[r²SCAN+rVV10] bare C54-TiSi2(001), H2 adsorbed on a full inhibitor layer of trimethoxy(propyl)silane (bound by Si(nPr)(OMe)3 → SiC5H13O2* + CH3O*; 1.3 per nm²), 1.57 nm² cell (remark: the slab has a lower form): shortest distance from the molecule's H to the surface's Ti = 2.01 Å, elongation of the molecule's most stretched H-H bond on adsorption = 7 %
[r²SCAN+rVV10] clean (100) surface of TiN, hydridodimethylaluminium adsorbed on a full inhibitor layer of butanethiol (bound by BuSH → C4H9S* + ½ H2; 5.6 per nm²), less one molecule per cell,, simulation cell cross-section 1.78 nm² (remark: the reference layer relaxed to a lower form): shortest distance from the molecule's H to the surface's Ti = 1.86 Å, shortest distance from the molecule's Al to an inhibitor's S = 2.31 Å, height of the precursor's Al above the undisturbed layer's top heavy atom = -3.7 Å, net Bader charge of the adsorbed molecule = 0.13 e